Calculated properties

Calculations on CrIr₂Pd (R3̄m, rhombohedral) with r2SCAN + spin-orbit coupling yield a m_orb(Ir) for M ∥ [0.50 1 0.01] of 0.032 μB. Calculations on Eu(OH)I (C2/m) with r2SCAN + spin-orbit coupling yield a m_orb(Eu) for M ∥ [1 0 0.82] of -0.012 μB, a m_orb(I) for M ∥ [1 0 0.82] of 0.003 μB and a Eu orbital moment for magnetization along the b axis of -0.008 μB. Calculations on C₅H₉Br₄FeN₂ (P2₁, monoclinic) with r2SCAN + spin-orbit coupling yield a m_orb(Fe) for M ∥ [−0.60 0 1] of 0.064 μB and a m_orb(Fe) for M ∥ [1 0 0.64] of 0.063 μB. With r2SCAN + spin-orbit coupling, we obtain for FeCu₃ (P4/mmm, tetragonal) a m_L(Fe) with spins along the c direction of 0.058 μB and a Fe orbital magnetic moment (spin quantization axis along a) of 0.047 μB. With r2SCAN + spin-orbit coupling, we obtain for Ti₄FeRh₃ (P4/mmm, tetragonal) a m_L(Fe) with spins along the c direction of 0.026 μB and a Fe orbital moment for magnetization along [110] of 0.026 μB. Calculations on SrMn₂B₆ (Immm, orthorhombic) with r2SCAN + spin-orbit coupling yield a Mn orbital moment for magnetization along the b axis of 0.010 μB and a m_L(Mn) with spins along the c direction of -0.003 μB. Calculations on SrMnIrP₂ (I4̄m2, tetragonal) with r2SCAN + spin-orbit coupling yield a m_L(Mn) with spins along the c direction of -0.011 μB and a Mn orbital moment for magnetization along [1 1̄ 0] of 0.051 μB. Calculations on CsKMoBr₆ (P312, trigonal) with r2SCAN + spin-orbit coupling yield a m_L(Mo) with spins along the c direction of 0.000 μB. With r2SCAN + spin-orbit coupling, we obtain for MnVS₄ (C2/m, monoclinic) a m_orb(Mn) for M ∥ [0.10 0 1] of 0.002 μB and a Mn orbital moment for magnetization along the b axis of 0.002 μB. With r2SCAN + spin-orbit coupling, we obtain for ScCoIr2B (P4/mmm) a m_L(Ir) with spins along the c direction of 0.007 μB, a Sc orbital magnetic moment (spin quantization axis along a) of -0.009 μB, a Co orbital magnetic moment (spin quantization axis along a) of 0.001 μB and an Ir orbital magnetic moment (spin quantization axis along a) of 0.016 μB. With r2SCAN + spin-orbit coupling, we obtain for FeIrBr₆ (P3̄1c, trigonal) a m_L(Br) with spins along the c direction of 0.010 μB and a Br orbital moment for magnetization along [1 1̄ 0] of 0.009 μB. Calculations on TiFe₁₄Ge (Cmmm, orthorhombic) with r2SCAN + spin-orbit coupling yield a m_L(Ti) with spins along the c direction of -0.017 μB and a Ti orbital moment for magnetization along the b axis of -0.016 μB. Calculations on Bi₂CrSe₄Cl (C2/m, monoclinic) with r2SCAN + spin-orbit coupling yield a m_orb(Bi) for M ∥ [1 0 0.97] of -0.002 μB, a m_orb(Cr) for M ∥ [1 0 0.97] of -0.009 μB and a Bi orbital moment for magnetization along the b axis of -0.009 μB. With r2SCAN + spin-orbit coupling, we obtain for RhPt₆Sb (P4/mmm, tetragonal) a m_L(Rh) with spins along the c direction of 0.044 μB and a Rh orbital magnetic moment (spin quantization axis along a) of 0.057 μB. With r2SCAN + spin-orbit coupling, we obtain for MnCoGe (P4/nmm, tetragonal) a m_L(Mn) with spins along the c direction of 0.018 μB, a m_L(Co) with spins along the c direction of 0.015 μB, a m_L(Ge) with spins along the c direction of 0.003 μB, a Mn orbital magnetic moment (spin quantization axis along a) of 0.016 μB, a Co orbital magnetic moment (spin quantization axis along a) of 0.015 μB and a Ge orbital magnetic moment (spin quantization axis along a) of 0.002 μB. With r2SCAN + spin-orbit coupling, we obtain for MnCuZnGa (Pmmm, orthorhombic) a m_L(Mn) with spins along the c direction of 0.010 μB and a Mn orbital magnetic moment (spin quantization axis along a) of 0.005 μB. With r2SCAN + spin-orbit coupling, we obtain for MnNiRhGe (I-4m2) a m_L(Mn) with spins along the c direction of 0.025 μB and a Mn orbital magnetic moment (spin quantization axis along a) of 0.020 μB. Calculations on ordered Ta₀.₇₅Nb₀.₂₅Fe₂ (R3m, rhombohedral) with r2SCAN + spin-orbit coupling yield a m_L(Nb) with spins along the c direction of -0.018 μB and a Nb orbital magnetic moment (spin quantization axis along a) of -0.032 μB. With r2SCAN + spin-orbit coupling, we obtain for Hf₂Co₇ (Fmmm, orthorhombic) a m_orb(Hf) for M ∥ [−0.07 0 1] of -0.020 μB and a m_orb(Hf) for M ∥ [1 0 0.01] of -0.030 μB. With r2SCAN + spin-orbit coupling, we obtain for K2BeVSe4 (Fddd) a m_L(Se) with spins along the c direction of 0.004 μB. With r2SCAN + spin-orbit coupling, we obtain for FeRh₄ZnGa₂ (P4/mmm, tetragonal) a m_L(Fe) with spins along the c direction of 0.057 μB, a m_L(Rh) with spins along the c direction of 0.014 μB, a Fe orbital magnetic moment (spin quantization axis along a) of 0.054 μB and a Rh orbital magnetic moment (spin quantization axis along a) of 0.014 μB. Calculations on C₁₀H₁₂Cl₄MnN₂ (P1̄, triclinic) with r2SCAN + spin-orbit coupling yield a m_orb(Mn) for M ∥ [1 0.02 0.23] of 0.005 μB and a Mn orbital moment for magnetization along [3 0 4̄] of 0.005 μB. Calculations on Cu2MnHfS4 (I-42m) with r2SCAN + spin-orbit coupling yield a m_L(Mn) with spins along the c direction of 0.005 μB and a Mn orbital moment for magnetization along [110] of 0.005 μB. Calculations on Ca2Mn2C2N (C2/m) with r2SCAN + spin-orbit coupling yield a m_orb(Mn) for M ∥ [0.86 0 1] of 0.014 μB and a Mn orbital moment for magnetization along the b axis of 0.002 μB. With r2SCAN + spin-orbit coupling, we obtain for VCrNi₁₄ (P4/mmm, tetragonal) a m_L(Cr) with spins along the c direction of -0.001 μB and a Cr orbital magnetic moment (spin quantization axis along a) of 0.002 μB. Calculations on YCoB₂ (Pnma, orthorhombic) with r2SCAN + spin-orbit coupling yield a m_L(Co) with spins along the c direction of 0.029 μB. Calculations on Ta₂V₃Fe (R3̄m, rhombohedral) with r2SCAN + spin-orbit coupling yield a m_L(Ta) with spins along the c direction of -0.005 μB and a Fe orbital magnetic moment (spin quantization axis along a) of 0.021 μB. Calculations on Co₂VSe₄ (C2/m, monoclinic) with r2SCAN + spin-orbit coupling yield a m_orb(Co) for M ∥ [1 0 0.30] of 0.028 μB and a m_orb(V) for M ∥ [1 0 0.30] of -0.032 μB. With r2SCAN + spin-orbit coupling, we obtain for Co₅Pd (C2/m, monoclinic) a m_orb(Pd) for M ∥ [−0.55 0 1] of 0.028 μB and a Pd orbital moment for magnetization along the b axis of 0.028 μB. Calculations on V₄CrPt₅ (P4/mmm, tetragonal) with r2SCAN + spin-orbit coupling yield a m_L(Cr) with spins along the c direction of 0.002 μB. With r2SCAN + spin-orbit coupling, we obtain for CrFeNi₂ (I4̄m2, tetragonal) a m_L(Cr) with spins along the c direction of 0.003 μB, a m_L(Fe) with spins along the c direction of 0.047 μB, a Cr orbital magnetic moment (spin quantization axis along a) of -0.002 μB and a Fe orbital magnetic moment (spin quantization axis along a) of 0.052 μB. With r2SCAN + spin-orbit coupling, we obtain for Cr₂NiIr₂ (C2/m, monoclinic) a m_orb(Cr) for M ∥ [0.62 0 1] of 0.042 μB, a m_orb(Ir) for M ∥ [0.62 0 1] of 0.038 μB, a m_orb(Cr) for M ∥ [1 0 −0.61] of 0.046 μB and a m_orb(Ir) for M ∥ [1 0 −0.61] of -0.012 μB.